Ca2ZrO4 (I4/mmm) by LAK => heat of formation -3.37 eV per atom